DFT results

cubic cesium manganese iodide (Cs2MnI6) (space group No. 225)
functional: HSE06
bandgap calculated with the HSE06 hybrid functional: 0.00 eV

cubic yttrium zinc selenide (Y2ZnSe4) (space group No. 227)
functional: HSE06+D3
theoretical energy gap: 1.02 eV

monoclinic potassium chromium oxide (KCr3O6) (space group No. 10)
functional: r2SCAN+U
net spin moment: 0.70 Bohr magnetons per atom

tetragonal ScTaOs2 intermetallic (space group No. 123)
functional: r2SCAN
average volume per atom: 16.2 Å3/atom

orthorhombic Sr5Gd2Se4S4 (space group No. 65)
functional: PBE
heat of formation: -2.05 eV/atom

tetragonal barium iridium boride (BaIr4B4) (space group No. 87), non-spin-polarized
functional: r2SCAN
average volume per atom: 13.5 Å3/atom

Co5H (space group P-1)
functional: r2SCAN
maximum atomic magnetic moment μ_max: 1.80 μB
net magnetization: 1.82 T
absolute DOS spin polarization at EF: 62 %
lowest energy among non-FM spin configurations, referenced to FM: 129 meV per magnetic atom

hexagonal TiOF2 (space group No. 183), element: K
functional: r2SCAN+U
average K intercalation voltage: 2.40 V

orthorhombic gadolinium iridium silicide (GdIrSi) (space group No. 62)
functional: r2SCAN
heat of formation: -1.06 eV/atom

triclinic palladium vanadium sulfide (PdV2S4) (space group No. 2)
functional: r2SCAN
theoretical minimum vertical gap between the valence and conduction bands: 0.25 eV

TaMoTcTe6 (space group P1)
functional: HSE06
theoretical energy gap: 0.87 eV

orthorhombic cesium copper vanadium sulfide (CsCu2VS4) (space group No. 28)
functional: HSE06
theoretical minimum vertical gap between the valence and conduction bands: 2.34 eV

orthorhombic LuMgAl intermetallic (space group No. 74)
functional: r2SCAN
average volume per atom: 21.5 Å3/atom

rhombohedral cesium rhenium fluoride (CsReF6) (space group No. 166)
functional: PBE
heat of formation: -2.43 eV/atom

K2TcF6 (space group P-3m1)
functional: r2SCAN+rVV10
heat of formation: -2.89 eV/atom

monoclinic sodium lutetium tungsten oxide (NaLuW2O8) (space group No. 3)
functional: r2SCAN
average volume per atom: 12.4 Å3/atom